Formula	System	Functional	Remark	Result
strained Si₀.₇₅Ge₀.₂₅(001)-(2×1):H, lattice-matched in plane to Si (strain −1.0%)	reaction SiH4(g) + H* → SiH3* + H2(g) (exchange with a surface group; the molecule's Si atom gives one of its own H atoms to the leaving group, and takes the surface's) at a surface Si atom, 2.36 nm² slab cell	RPBE//r2SCAN+rVV10	not checked against measurements; one random arrangement of the alloy	adsorption energy before reaction (negative if bound) 0.18 eV; reaction energy (from the separated reactants to the separated products) 0.01 eV; reaction energy (from the separated reactants to the adsorbed products, before desorption) 0.01 eV; desorption energy of the gaseous product 0.00 eV
thermal ALD of Ir on Ir(111) from Ir(C2H4)2(acac), then chd	doses: 10 Pa for 2 s then 100 Pa for 10 s, with 5 s purges, acac: acetylacetonate, chd: 1,3-cyclohexadiene	a mean-field microkinetic model on optB88-vdW//rev-vdW-DF2 (worse than guessing on published processes)	this model missed its lab check; the model has no sink for the precursor's carbon, so any that stays limits growth; no growth of Ir, with solid C favoured; that may be false, as this functional puts deposition too far uphill; not yet steady; a gap in growth may be false, as a full layer can jam in the model	net Ir growth per cycle (400 °C) 0.0069 atoms/nm²